Relaxed structures from a DFT study of the ligand transfer O* + POCl3 → O-POCl2* + Cl*, which hands Cl to a top Zn atom (originally bonded to 3 O) on bare wurtzite ZnO(10-10)

They can include metastable forms and reference structures, such as a clean host or a free molecule. Learned potentials proposed many of the starting structures, and made any amorphous part.

A slab (Cl3O65PZn64), relaxed in r2SCAN+rVV10 with the first 64 atoms held:
133
Lattice="12.232 0 0 -5.4269 10.9622 0 0 0 27.5" pbc="T T F"
O 2.527 0.332 6
O 8.643 0.332 6
O 4.228 3.072 6
O 10.344 3.072 6
O -0.187 5.813 6
O 5.929 5.813 6
O 1.514 8.554 6
O 7.63 8.554 6
Zn 0.992 1.289 6.344
Zn 7.108 1.289 6.344
Zn 2.693 4.03 6.344
Zn 8.809 4.03 6.344
Zn -1.722 6.77 6.344
Zn 4.394 6.77 6.344
Zn -0.02 9.511 6.344
Zn 6.096 9.511 6.344
Zn 3.892 1.382 6.815
Zn 10.008 1.382 6.815
Zn -0.522 4.123 6.815
Zn 5.593 4.123 6.815
Zn 1.179 6.863 6.815
Zn 7.295 6.863 6.815
Zn -3.236 9.604 6.815
Zn 2.88 9.604 6.815
O 5.562 0.35 6.964
O 11.678 0.35 6.964
O 1.147 3.091 6.964
O 7.263 3.091 6.964
O 2.848 5.832 6.964
O 8.964 5.832 6.964
O -1.566 8.572 6.964
O 4.55 8.572 6.964
O 3.349 1.715 8.765
O 9.465 1.715 8.765
O -1.066 4.455 8.765
O 5.05 4.455 8.765
O 0.635 7.196 8.765
O 6.751 7.196 8.765
O -3.779 9.936 8.765
O 2.336 9.936 8.765
Zn 6.102 0.01 8.878
Zn 12.218 0.01 8.878
Zn 1.687 2.75 8.878
Zn 7.803 2.75 8.878
Zn 3.389 5.491 8.878
Zn 9.505 5.491 8.878
Zn -1.026 8.231 8.878
Zn 5.09 8.231 8.878
Zn 3.021 0.02 9.675
Zn 9.136 0.02 9.675
Zn 4.722 2.76 9.675
Zn 10.838 2.76 9.675
Zn 0.307 5.501 9.675
Zn 6.423 5.501 9.675
Zn 2.008 8.242 9.675
Zn 8.124 8.242 9.675
O 0.285 1.722 9.758
O 6.401 1.722 9.758
O 1.986 4.463 9.758
O 8.102 4.463 9.758
O -2.428 7.203 9.758
O 3.688 7.203 9.758
O -0.727 9.944 9.758
O 5.389 9.944 9.758
O 2.49 0.35 11.555
O 8.606 0.351 11.561
Zn 0.809 1.392 11.64
Zn 6.929 1.394 11.644
O 4.194 3.091 11.555
O 10.32 3.099 11.563
Zn 2.514 4.135 11.642
Zn 8.64 4.13 11.641
O -0.223 5.833 11.554
O 5.892 5.834 11.555
Zn -1.894 6.869 11.639
Zn 4.213 6.878 11.641
O 1.476 8.556 11.565
O 7.591 8.574 11.555
Zn -0.192 9.607 11.64
Zn 5.913 9.616 11.642
Zn 3.892 1.379 12.431
Zn 10.008 1.388 12.437
Zn 5.594 4.121 12.432
Zn 7.295 6.86 12.428
Zn -3.236 9.6 12.427
Zn 2.872 9.597 12.437
O 1.144 3.082 12.542
Zn -0.508 4.135 12.469
O 2.848 5.829 12.544
Zn 1.169 6.839 12.475
O 5.556 0.343 12.556
O 11.668 0.346 12.555
O 7.261 3.09 12.558
O 8.959 5.83 12.557
O -1.573 8.567 12.557
O 4.542 8.572 12.555
O 3.345 1.72 14.339
O 5.046 4.462 14.34
O 6.759 7.199 14.343
O -3.777 9.931 14.343
O 9.469 1.719 14.356
O -1.049 4.459 14.36
O 0.639 7.178 14.371
O 2.336 9.934 14.356
Zn 6.096 0.011 14.504
Zn 12.212 0.009 14.498
Zn 1.672 2.772 14.491
Zn 7.8 2.754 14.508
Zn 3.359 5.493 14.492
Zn 9.515 5.477 14.488
Zn -1.011 8.226 14.486
Zn 5.087 8.233 14.499
Zn 6.592 5.394 14.944
Zn -3.919 8.127 14.943
Zn -2.235 10.884 14.942
Zn -1.203 2.659 14.959
Zn 4.89 2.661 14.954
Zn 2.186 8.12 14.959
Zn 3.89 10.872 14.956
Zn 0.425 5.423 15.23
O 0.325 1.693 15.32
O 6.425 1.706 15.324
O 2.017 4.442 15.304
O 8.13 4.452 15.332
O -2.386 7.176 15.331
O 3.729 7.178 15.322
O -0.706 9.924 15.328
O 5.424 9.92 15.326
O -0.259 5.755 17.129
Cl -1.194 8.364 18.013
Cl 9.226 5.727 18.084
P -1.144 6.391 18.113
Cl -0.507 5.995 19.967

A slab (Cl3O65PZn64), relaxed in r2SCAN+rVV10 with the first 64 atoms held:
133
Lattice="12.232 0 0 -5.4269 10.9622 0 0 0 27.5" pbc="T T F"
O 2.527 0.332 6
O 8.643 0.332 6
O 4.228 3.072 6
O 10.344 3.072 6
O -0.187 5.813 6
O 5.929 5.813 6
O 1.514 8.554 6
O 7.63 8.554 6
Zn 0.992 1.289 6.344
Zn 7.108 1.289 6.344
Zn 2.693 4.03 6.344
Zn 8.809 4.03 6.344
Zn -1.722 6.77 6.344
Zn 4.394 6.77 6.344
Zn -0.02 9.511 6.344
Zn 6.096 9.511 6.344
Zn 3.892 1.382 6.815
Zn 10.008 1.382 6.815
Zn -0.522 4.123 6.815
Zn 5.593 4.123 6.815
Zn 1.179 6.863 6.815
Zn 7.295 6.863 6.815
Zn -3.236 9.604 6.815
Zn 2.88 9.604 6.815
O 5.562 0.35 6.964
O 11.678 0.35 6.964
O 1.147 3.091 6.964
O 7.263 3.091 6.964
O 2.848 5.832 6.964
O 8.964 5.832 6.964
O -1.566 8.572 6.964
O 4.55 8.572 6.964
O 3.349 1.715 8.765
O 9.465 1.715 8.765
O -1.066 4.455 8.765
O 5.05 4.455 8.765
O 0.635 7.196 8.765
O 6.751 7.196 8.765
O -3.779 9.936 8.765
O 2.336 9.936 8.765
Zn 6.102 0.01 8.878
Zn 12.218 0.01 8.878
Zn 1.687 2.75 8.878
Zn 7.803 2.75 8.878
Zn 3.389 5.491 8.878
Zn 9.505 5.491 8.878
Zn -1.026 8.231 8.878
Zn 5.09 8.231 8.878
Zn 3.021 0.02 9.675
Zn 9.136 0.02 9.675
Zn 4.722 2.76 9.675
Zn 10.838 2.76 9.675
Zn 0.307 5.501 9.675
Zn 6.423 5.501 9.675
Zn 2.008 8.242 9.675
Zn 8.124 8.242 9.675
O 0.285 1.722 9.758
O 6.401 1.722 9.758
O 1.986 4.463 9.758
O 8.102 4.463 9.758
O -2.428 7.203 9.758
O 3.688 7.203 9.758
O -0.727 9.944 9.758
O 5.389 9.944 9.758
O 2.489 0.349 11.555
O 8.605 0.348 11.56
Zn 0.809 1.391 11.641
Zn 6.932 1.397 11.641
O 4.196 3.094 11.557
O 10.314 3.096 11.559
Zn 2.515 4.135 11.642
Zn 8.64 4.139 11.646
O -0.225 5.832 11.552
O 5.896 5.836 11.556
Zn -1.899 6.868 11.642
Zn 4.217 6.878 11.639
O 1.476 8.555 11.566
O 7.59 8.572 11.556
Zn -0.192 9.607 11.637
Zn 5.913 9.614 11.643
Zn 3.892 1.38 12.428
Zn 10.007 1.386 12.436
Zn 5.598 4.123 12.433
Zn 7.299 6.859 12.437
Zn -3.238 9.599 12.429
Zn 2.873 9.595 12.435
O 5.556 0.345 12.548
O 1.144 3.083 12.542
Zn -0.513 4.13 12.458
O 2.85 5.831 12.545
Zn 1.168 6.837 12.47
O 11.667 0.346 12.554
O 7.263 3.09 12.557
O 8.962 5.831 12.57
O -1.572 8.569 12.553
O 4.541 8.57 12.561
O 3.349 1.717 14.338
O -1.053 4.45 14.347
O 5.06 4.47 14.343
O 6.75 7.198 14.349
O -3.783 9.936 14.341
O 9.465 1.71 14.354
O 0.633 7.162 14.37
O 2.331 9.932 14.354
Zn 6.097 0.022 14.487
Zn 12.207 0.012 14.5
Zn 1.675 2.766 14.488
Zn 7.802 2.754 14.507
Zn -2.704 5.493 14.525
Zn 3.374 5.499 14.486
Zn -1.018 8.222 14.48
Zn 5.08 8.228 14.506
Zn -2.24 10.88 14.943
Zn -1.215 2.657 14.966
Zn 4.888 2.668 14.951
Zn 6.615 5.391 14.956
Zn -3.932 8.133 14.954
Zn 2.173 8.121 14.959
Zn 3.887 10.867 14.956
Zn 0.434 5.385 15.185
O 0.321 1.698 15.319
O 6.423 1.709 15.321
O 2.045 4.433 15.305
O 8.147 4.443 15.334
O -2.393 7.2 15.334
O 3.717 7.183 15.34
O -0.701 9.93 15.315
O 5.422 9.918 15.33
O -0.193 5.574 17.16
Cl 0.156 8.411 17.578
P 0.374 6.519 18.134
Cl 2.315 6.266 18.439
Cl -0.492 6.356 19.917

A slab (Cl3O65PZn64), relaxed in r2SCAN+rVV10 with the first 64 atoms held:
133
Lattice="12.232 0 0 -5.4269 10.9622 0 0 0 27.5" pbc="T T F"
O 2.527 0.332 6
O 8.643 0.332 6
O 4.228 3.072 6
O 10.344 3.072 6
O -0.187 5.813 6
O 5.929 5.813 6
O 1.514 8.554 6
O 7.63 8.554 6
Zn 0.992 1.289 6.344
Zn 7.108 1.289 6.344
Zn 2.693 4.03 6.344
Zn 8.809 4.03 6.344
Zn -1.722 6.77 6.344
Zn 4.394 6.77 6.344
Zn -0.02 9.511 6.344
Zn 6.096 9.511 6.344
Zn 3.892 1.382 6.815
Zn 10.008 1.382 6.815
Zn -0.522 4.123 6.815
Zn 5.593 4.123 6.815
Zn 1.179 6.863 6.815
Zn 7.295 6.863 6.815
Zn -3.236 9.604 6.815
Zn 2.88 9.604 6.815
O 5.562 0.35 6.964
O 11.678 0.35 6.964
O 1.147 3.091 6.964
O 7.263 3.091 6.964
O 2.848 5.832 6.964
O 8.964 5.832 6.964
O -1.566 8.572 6.964
O 4.55 8.572 6.964
O 3.349 1.715 8.765
O 9.465 1.715 8.765
O -1.066 4.455 8.765
O 5.05 4.455 8.765
O 0.635 7.196 8.765
O 6.751 7.196 8.765
O -3.779 9.936 8.765
O 2.336 9.936 8.765
Zn 6.102 0.01 8.878
Zn 12.218 0.01 8.878
Zn 1.687 2.75 8.878
Zn 7.803 2.75 8.878
Zn 3.389 5.491 8.878
Zn 9.505 5.491 8.878
Zn -1.026 8.231 8.878
Zn 5.09 8.231 8.878
Zn 3.021 0.02 9.675
Zn 9.136 0.02 9.675
Zn 4.722 2.76 9.675
Zn 10.838 2.76 9.675
Zn 0.307 5.501 9.675
Zn 6.423 5.501 9.675
Zn 2.008 8.242 9.675
Zn 8.124 8.242 9.675
O 0.285 1.722 9.758
O 6.401 1.722 9.758
O 1.986 4.463 9.758
O 8.102 4.463 9.758
O -2.428 7.203 9.758
O 3.688 7.203 9.758
O -0.727 9.944 9.758
O 5.389 9.944 9.758
O 2.488 0.35 11.555
O 8.605 0.353 11.559
Zn 0.81 1.393 11.64
Zn 6.926 1.393 11.643
O 4.192 3.088 11.556
O 10.323 3.102 11.566
Zn 2.512 4.132 11.642
Zn 8.639 4.131 11.639
O -0.224 5.832 11.553
O 5.893 5.833 11.555
Zn -1.894 6.875 11.642
Zn 4.214 6.876 11.641
O 1.478 8.565 11.558
O 7.593 8.574 11.556
Zn -0.196 9.607 11.644
Zn 5.914 9.614 11.641
Zn 3.891 1.375 12.434
Zn 10.008 1.387 12.43
Zn 5.592 4.119 12.431
Zn 7.297 6.859 12.428
Zn -3.23 9.597 12.429
Zn 2.873 9.599 12.436
O 1.14 3.082 12.549
Zn -0.51 4.141 12.474
O 2.848 5.825 12.547
Zn 1.174 6.846 12.456
O 5.556 0.344 12.557
O 11.667 0.347 12.553
O 7.261 3.09 12.556
O 8.96 5.827 12.555
O -1.571 8.566 12.564
O 4.541 8.572 12.555
O 3.345 1.711 14.344
O 5.048 4.457 14.341
O 0.645 7.195 14.341
O 6.747 7.197 14.339
O -3.777 9.936 14.34
O 9.471 1.72 14.351
O -1.037 4.469 14.381
O 2.341 9.94 14.353
Zn 6.097 0.009 14.507
Zn 12.213 0.002 14.491
Zn 1.675 2.764 14.492
Zn 7.799 2.753 14.502
Zn 3.363 5.489 14.495
Zn 9.515 5.484 14.489
Zn -1.019 8.217 14.519
Zn 5.078 8.231 14.5
Zn -1.201 2.657 14.942
Zn 6.597 5.391 14.94
Zn -3.934 8.133 14.941
Zn 4.889 2.654 14.953
Zn 2.181 8.13 14.964
Zn -2.227 10.87 14.952
Zn 3.893 10.874 14.954
Zn 0.46 5.453 15.188
O 0.325 1.683 15.323
O 6.429 1.707 15.323
O 2.023 4.43 15.319
O 8.134 4.448 15.331
O -2.41 7.178 15.326
O 3.72 7.177 15.324
O -0.696 9.918 15.331
O 5.424 9.919 15.329
O -0.084 6.022 17.117
Cl -0.319 3.268 17.944
P -0.755 5.201 18.134
Cl 9.509 5.292 18.091
Cl -0.211 5.708 19.98

A slab (Cl3O65PZn64), relaxed in r2SCAN+rVV10 with the first 64 atoms held:
133
Lattice="12.232 0 0 -5.4269 10.9622 0 0 0 27.5" pbc="T T F"
O 2.527 0.332 6
O 8.643 0.332 6
O 4.228 3.072 6
O 10.344 3.072 6
O -0.187 5.813 6
O 5.929 5.813 6
O 1.514 8.554 6
O 7.63 8.554 6
Zn 0.992 1.289 6.344
Zn 7.108 1.289 6.344
Zn 2.693 4.03 6.344
Zn 8.809 4.03 6.344
Zn -1.722 6.77 6.344
Zn 4.394 6.77 6.344
Zn -0.02 9.511 6.344
Zn 6.096 9.511 6.344
Zn 3.892 1.382 6.815
Zn 10.008 1.382 6.815
Zn -0.522 4.123 6.815
Zn 5.593 4.123 6.815
Zn 1.179 6.863 6.815
Zn 7.295 6.863 6.815
Zn -3.236 9.604 6.815
Zn 2.88 9.604 6.815
O 5.562 0.35 6.964
O 11.678 0.35 6.964
O 1.147 3.091 6.964
O 7.263 3.091 6.964
O 2.848 5.832 6.964
O 8.964 5.832 6.964
O -1.566 8.572 6.964
O 4.55 8.572 6.964
O 3.349 1.715 8.765
O 9.465 1.715 8.765
O -1.066 4.455 8.765
O 5.05 4.455 8.765
O 0.635 7.196 8.765
O 6.751 7.196 8.765
O -3.779 9.936 8.765
O 2.336 9.936 8.765
Zn 6.102 0.01 8.878
Zn 12.218 0.01 8.878
Zn 1.687 2.75 8.878
Zn 7.803 2.75 8.878
Zn 3.389 5.491 8.878
Zn 9.505 5.491 8.878
Zn -1.026 8.231 8.878
Zn 5.09 8.231 8.878
Zn 3.021 0.02 9.675
Zn 9.136 0.02 9.675
Zn 4.722 2.76 9.675
Zn 10.838 2.76 9.675
Zn 0.307 5.501 9.675
Zn 6.423 5.501 9.675
Zn 2.008 8.242 9.675
Zn 8.124 8.242 9.675
O 0.285 1.722 9.758
O 6.401 1.722 9.758
O 1.986 4.463 9.758
O 8.102 4.463 9.758
O -2.428 7.203 9.758
O 3.688 7.203 9.758
O -0.727 9.944 9.758
O 5.389 9.944 9.758
O 2.516 0.343 11.547
O -0.205 5.82 11.55
O 7.577 8.567 11.541
O 8.582 0.35 11.555
Zn 0.85 1.385 11.615
O 4.22 3.047 11.596
O 10.301 3.126 11.552
Zn 2.549 4.107 11.638
Zn 8.622 4.159 11.64
O 5.935 5.842 11.6
Zn -1.873 6.841 11.606
Zn 4.226 6.846 11.62
O 1.473 8.538 11.579
Zn -0.185 9.617 11.631
Zn 5.919 9.62 11.627
Zn 6.906 1.409 11.65
Zn 9.956 1.423 12.424
Zn -0.468 4.101 12.435
Zn -3.228 9.578 12.423
Zn 2.847 9.61 12.448
O 11.623 0.393 12.46
Zn 3.87 1.333 12.547
O 1.178 3.06 12.547
Zn 5.601 4.119 12.472
O 2.863 5.811 12.546
Zn 1.181 6.816 12.494
Zn 7.287 6.934 12.545
O -1.565 8.527 12.528
O 4.525 8.568 12.508
O 5.57 0.33 12.568
O 7.283 3.094 12.576
O 8.949 5.879 12.563
O -3.803 9.967 14.205
Zn 0.039 0.167 14.316
O -1.071 4.488 14.276
O 9.472 1.663 14.379
O 5.068 4.46 14.392
Zn 9.475 5.429 14.382
O 0.59 7.15 14.391
Zn 5.006 8.137 14.384
Zn -0.97 8.335 14.374
O 2.388 9.94 14.398
Zn 6.1 0.03 14.529
O 3.32 1.626 14.457
Zn 1.696 2.747 14.515
Zn 7.803 2.732 14.532
Zn 3.361 5.475 14.5
O 6.807 7.24 14.491
Zn 4.838 2.641 15
Zn -1.267 2.728 14.973
Zn 6.599 5.412 15.03
Zn 2.115 8.127 14.985
Zn 4.02 10.796 14.953
O 5.611 9.823 15.184
O 6.413 1.727 15.335
O 0.26 1.755 15.302
O 2.017 4.434 15.309
O 8.161 4.455 15.324
Zn 0.409 5.364 15.282
O 3.675 7.183 15.313
O -0.729 9.952 15.272
Zn -2.416 10.805 15.316
Zn 7.494 8.781 15.461
O -2.234 7.123 15.592
O -0.754 5.523 16.923
P -1.698 6.677 16.959
Cl -3.739 9.868 17.171
Cl -0.79 8.201 17.865
Cl 8.96 6.254 18.11

A slab (Cl3O65PZn64), relaxed in r2SCAN+rVV10 with the first 64 atoms held:
133
Lattice="12.232 0 0 -5.4269 10.9622 0 0 0 27.5" pbc="T T F"
O 2.527 0.332 6
O 8.643 0.332 6
O 4.228 3.072 6
O 10.344 3.072 6
O -0.187 5.813 6
O 5.929 5.813 6
O 1.514 8.554 6
O 7.63 8.554 6
Zn 0.992 1.289 6.344
Zn 7.108 1.289 6.344
Zn 2.693 4.03 6.344
Zn 8.809 4.03 6.344
Zn -1.722 6.77 6.344
Zn 4.394 6.77 6.344
Zn -0.02 9.511 6.344
Zn 6.096 9.511 6.344
Zn 3.892 1.382 6.815
Zn 10.008 1.382 6.815
Zn -0.522 4.123 6.815
Zn 5.593 4.123 6.815
Zn 1.179 6.863 6.815
Zn 7.295 6.863 6.815
Zn -3.236 9.604 6.815
Zn 2.88 9.604 6.815
O 5.562 0.35 6.964
O 11.678 0.35 6.964
O 1.147 3.091 6.964
O 7.263 3.091 6.964
O 2.848 5.832 6.964
O 8.964 5.832 6.964
O -1.566 8.572 6.964
O 4.55 8.572 6.964
O 3.349 1.715 8.765
O 9.465 1.715 8.765
O -1.066 4.455 8.765
O 5.05 4.455 8.765
O 0.635 7.196 8.765
O 6.751 7.196 8.765
O -3.779 9.936 8.765
O 2.336 9.936 8.765
Zn 6.102 0.01 8.878
Zn 12.218 0.01 8.878
Zn 1.687 2.75 8.878
Zn 7.803 2.75 8.878
Zn 3.389 5.491 8.878
Zn 9.505 5.491 8.878
Zn -1.026 8.231 8.878
Zn 5.09 8.231 8.878
Zn 3.021 0.02 9.675
Zn 9.136 0.02 9.675
Zn 4.722 2.76 9.675
Zn 10.838 2.76 9.675
Zn 0.307 5.501 9.675
Zn 6.423 5.501 9.675
Zn 2.008 8.242 9.675
Zn 8.124 8.242 9.675
O 0.285 1.722 9.758
O 6.401 1.722 9.758
O 1.986 4.463 9.758
O 8.102 4.463 9.758
O -2.428 7.203 9.758
O 3.688 7.203 9.758
O -0.727 9.944 9.758
O 5.389 9.944 9.758
O 8.591 0.358 11.55
O 5.884 5.856 11.541
O 7.611 8.567 11.545
O 2.47 0.307 11.595
Zn 0.806 1.376 11.635
Zn 6.92 1.399 11.621
O 4.201 3.108 11.583
O 10.339 3.065 11.561
Zn 2.509 4.136 11.646
Zn 8.674 4.126 11.607
O -0.182 5.825 11.572
Zn -1.865 6.872 11.638
Zn 4.215 6.892 11.641
O 1.513 8.584 11.581
Zn -0.193 9.583 11.615
Zn 5.937 9.571 11.618
Zn 3.845 1.397 12.439
O 7.21 3.131 12.444
Zn 7.351 6.823 12.429
O 5.518 0.355 12.487
Zn 9.992 1.352 12.459
Zn -0.512 4.112 12.463
Zn 5.559 4.204 12.506
O 9.012 5.799 12.519
Zn 1.213 6.864 12.464
Zn -3.256 9.543 12.529
Zn 2.878 9.657 12.513
O 11.659 0.304 12.568
O 1.157 3.056 12.572
O 2.878 5.815 12.581
O -1.558 8.572 12.551
O 4.53 8.607 12.571
O 6.763 7.216 14.219
O 9.434 1.803 14.281
Zn 7.811 2.984 14.292
Zn 0.531 10.878 14.347
Zn 0.029 0.039 14.41
O 3.423 1.705 14.413
O -1.053 4.461 14.364
O 0.649 7.22 14.365
Zn 5.081 8.083 14.396
O 2.322 9.98 14.409
Zn 1.705 2.734 14.526
O 5.161 4.453 14.481
Zn 3.429 5.433 14.536
Zn -2.739 5.531 14.496
Zn -1.054 8.231 14.504
O -3.842 9.847 14.458
Zn 5.029 2.615 14.977
Zn -1.26 2.661 14.994
Zn 0.486 5.411 14.973
Zn 2.184 8.173 14.995
Zn -2.321 10.853 15.008
O 6.624 1.603 15.179
O 0.289 1.682 15.307
O 2.014 4.431 15.322
O 8.124 4.495 15.307
O -2.401 7.205 15.287
O 3.703 7.172 15.294
O -0.748 9.936 15.343
Zn 8.366 0.597 15.377
Zn 6.587 5.591 15.371
Zn 8.158 8.055 15.363
O 5.505 9.815 15.564
O 9.55 0.504 16.927
P 5.041 10.279 16.94
Cl 6.988 7.071 17.172
Cl 4.111 8.805 17.898
Cl 6.644 10.693 18.044

A slab (Cl3O65PZn64), relaxed in r2SCAN+rVV10 with the first 64 atoms held:
133
Lattice="12.232 0 0 -5.4269 10.9622 0 0 0 27.5" pbc="T T F"
O 2.527 0.332 6
O 8.643 0.332 6
O 4.228 3.072 6
O 10.344 3.072 6
O -0.187 5.813 6
O 5.929 5.813 6
O 1.514 8.554 6
O 7.63 8.554 6
Zn 0.992 1.289 6.344
Zn 7.108 1.289 6.344
Zn 2.693 4.03 6.344
Zn 8.809 4.03 6.344
Zn -1.722 6.77 6.344
Zn 4.394 6.77 6.344
Zn -0.02 9.511 6.344
Zn 6.096 9.511 6.344
Zn 3.892 1.382 6.815
Zn 10.008 1.382 6.815
Zn -0.522 4.123 6.815
Zn 5.593 4.123 6.815
Zn 1.179 6.863 6.815
Zn 7.295 6.863 6.815
Zn -3.236 9.604 6.815
Zn 2.88 9.604 6.815
O 5.562 0.35 6.964
O 11.678 0.35 6.964
O 1.147 3.091 6.964
O 7.263 3.091 6.964
O 2.848 5.832 6.964
O 8.964 5.832 6.964
O -1.566 8.572 6.964
O 4.55 8.572 6.964
O 3.349 1.715 8.765
O 9.465 1.715 8.765
O -1.066 4.455 8.765
O 5.05 4.455 8.765
O 0.635 7.196 8.765
O 6.751 7.196 8.765
O -3.779 9.936 8.765
O 2.336 9.936 8.765
Zn 6.102 0.01 8.878
Zn 12.218 0.01 8.878
Zn 1.687 2.75 8.878
Zn 7.803 2.75 8.878
Zn 3.389 5.491 8.878
Zn 9.505 5.491 8.878
Zn -1.026 8.231 8.878
Zn 5.09 8.231 8.878
Zn 3.021 0.02 9.675
Zn 9.136 0.02 9.675
Zn 4.722 2.76 9.675
Zn 10.838 2.76 9.675
Zn 0.307 5.501 9.675
Zn 6.423 5.501 9.675
Zn 2.008 8.242 9.675
Zn 8.124 8.242 9.675
O 0.285 1.722 9.758
O 6.401 1.722 9.758
O 1.986 4.463 9.758
O 8.102 4.463 9.758
O -2.428 7.203 9.758
O 3.688 7.203 9.758
O -0.727 9.944 9.758
O 5.389 9.944 9.758
O 2.486 0.356 11.537
O 10.291 3.104 11.55
O 8.586 0.352 11.561
Zn 0.816 1.384 11.627
Zn 6.914 1.409 11.631
O 4.201 3.055 11.59
Zn 2.54 4.123 11.625
Zn 8.611 4.155 11.65
O -0.226 5.835 11.563
O 5.946 5.826 11.594
Zn 4.255 6.844 11.635
Zn -1.913 6.873 11.636
O 1.498 8.56 11.558
O 7.631 8.567 11.565
Zn -0.168 9.6 11.604
Zn 5.949 9.584 11.623
Zn 9.98 1.401 12.432
Zn 1.199 6.841 12.429
Zn 2.935 9.572 12.405
O 5.515 0.341 12.521
O 11.638 0.358 12.496
Zn 3.814 1.352 12.543
O 1.118 3.104 12.511
Zn -0.562 4.134 12.453
Zn 5.591 4.112 12.476
Zn 7.328 6.902 12.546
O 4.577 8.54 12.543
O -1.533 8.582 12.535
Zn -3.213 9.625 12.493
O 7.265 3.077 12.569
O 2.862 5.814 12.551
O 8.982 5.823 12.582
Zn 6.161 0.105 14.326
O 0.601 7.21 14.33
O 2.308 9.935 14.291
O -3.715 9.962 14.311
O 3.309 1.651 14.437
O 9.523 1.759 14.373
Zn 1.737 2.831 14.383
O -1.063 4.387 14.401
O 5.055 4.437 14.399
O 6.804 7.243 14.444
Zn -1.134 8.141 14.392
Zn 6.747 10.825 14.358
Zn 7.823 2.786 14.52
Zn 3.395 5.492 14.511
Zn 9.488 5.496 14.549
Zn 5.095 8.203 14.52
Zn 3.813 10.918 14.936
Zn -1.068 2.549 14.985
Zn 4.828 2.623 15.028
Zn 0.449 5.416 14.971
Zn 6.588 5.435 15.007
Zn 2.153 8.147 14.956
O 5.331 9.947 15.236
O 0.508 1.561 15.257
O 6.426 1.705 15.276
O 1.993 4.464 15.311
O -2.447 7.208 15.315
O 3.682 7.195 15.314
O 8.115 4.455 15.358
Zn -4.008 8.299 15.407
O -0.332 9.73 15.51
Zn 2.238 0.351 15.667
P -0.648 10.209 16.928
O 3.785 0.353 17.004
Cl -4.34 9.673 17.201
Cl 1.077 10.765 17.791
Cl -1.154 8.606 17.992

A slab (Cl3O65PZn64), relaxed in r2SCAN+rVV10 with the first 64 atoms held:
133
Lattice="12.232 0 0 -5.4269 10.9622 0 0 0 27.5" pbc="T T F"
O 2.527 0.332 6
O 8.643 0.332 6
O 4.228 3.072 6
O 10.344 3.072 6
O -0.187 5.813 6
O 5.929 5.813 6
O 1.514 8.554 6
O 7.63 8.554 6
Zn 0.992 1.289 6.344
Zn 7.108 1.289 6.344
Zn 2.693 4.03 6.344
Zn 8.809 4.03 6.344
Zn -1.722 6.77 6.344
Zn 4.394 6.77 6.344
Zn -0.02 9.511 6.344
Zn 6.096 9.511 6.344
Zn 3.892 1.382 6.815
Zn 10.008 1.382 6.815
Zn -0.522 4.123 6.815
Zn 5.593 4.123 6.815
Zn 1.179 6.863 6.815
Zn 7.295 6.863 6.815
Zn -3.236 9.604 6.815
Zn 2.88 9.604 6.815
O 5.562 0.35 6.964
O 11.678 0.35 6.964
O 1.147 3.091 6.964
O 7.263 3.091 6.964
O 2.848 5.832 6.964
O 8.964 5.832 6.964
O -1.566 8.572 6.964
O 4.55 8.572 6.964
O 3.349 1.715 8.765
O 9.465 1.715 8.765
O -1.066 4.455 8.765
O 5.05 4.455 8.765
O 0.635 7.196 8.765
O 6.751 7.196 8.765
O -3.779 9.936 8.765
O 2.336 9.936 8.765
Zn 6.102 0.01 8.878
Zn 12.218 0.01 8.878
Zn 1.687 2.75 8.878
Zn 7.803 2.75 8.878
Zn 3.389 5.491 8.878
Zn 9.505 5.491 8.878
Zn -1.026 8.231 8.878
Zn 5.09 8.231 8.878
Zn 3.021 0.02 9.675
Zn 9.136 0.02 9.675
Zn 4.722 2.76 9.675
Zn 10.838 2.76 9.675
Zn 0.307 5.501 9.675
Zn 6.423 5.501 9.675
Zn 2.008 8.242 9.675
Zn 8.124 8.242 9.675
O 0.285 1.722 9.758
O 6.401 1.722 9.758
O 1.986 4.463 9.758
O 8.102 4.463 9.758
O -2.428 7.203 9.758
O 3.688 7.203 9.758
O -0.727 9.944 9.758
O 5.389 9.944 9.758
O -0.204 5.821 11.55
O 5.911 5.813 11.546
O 7.591 8.59 11.541
O 2.5 0.309 11.6
O 8.597 0.373 11.555
Zn 0.844 1.396 11.62
O 4.244 3.086 11.596
O 10.336 3.112 11.578
Zn 2.553 4.114 11.638
Zn 8.635 4.12 11.632
Zn 4.239 6.844 11.615
Zn -1.859 6.864 11.606
O 1.444 8.563 11.552
Zn -0.226 9.61 11.64
Zn 5.913 9.61 11.627
Zn 6.904 1.407 11.651
Zn 9.986 1.405 12.447
Zn 1.219 6.819 12.435
Zn 7.319 6.863 12.423
Zn 2.816 9.629 12.425
O 11.665 0.364 12.507
Zn 3.897 1.372 12.472
O 1.166 3.077 12.546
Zn -0.482 4.137 12.495
Zn 5.625 4.16 12.547
O 2.883 5.807 12.547
O 8.999 5.84 12.528
O 4.48 8.592 12.46
Zn -3.305 9.574 12.545
O 5.562 0.32 12.576
O 7.278 3.082 12.568
O -1.622 8.554 12.563
O 6.715 7.206 14.205
O 0.606 7.188 14.276
Zn 4.97 8.111 14.316
Zn 0.032 0.124 14.383
O 3.355 1.699 14.392
O 9.486 1.669 14.397
O -1.044 4.519 14.39
Zn 9.434 5.393 14.375
Zn -0.984 8.281 14.382
O 2.388 9.955 14.379
Zn 6.117 0.015 14.532
Zn 7.783 2.74 14.529
Zn 1.689 2.778 14.5
O 5.117 4.523 14.456
Zn 3.392 5.481 14.515
O -3.793 9.87 14.491
Zn -1.242 2.719 14.984
Zn 4.884 2.713 15
Zn 2.096 8.145 14.973
Zn 4.017 10.789 14.953
Zn -2.246 10.866 15.03
O 5.595 9.795 15.183
O 0.296 1.739 15.313
O 6.401 1.706 15.336
O 2.024 4.445 15.309
O 8.092 4.459 15.272
Zn 0.476 5.472 15.283
Zn 6.579 5.591 15.316
O 3.646 7.208 15.303
O -0.695 9.891 15.324
Zn 7.361 8.571 15.462
O -2.272 7.061 15.593
O -0.181 6.443 16.923
P -1.634 6.779 16.959
Cl 6.832 7.194 17.171
Cl -2.597 5.289 17.866
Cl -1.951 8.377 18.11
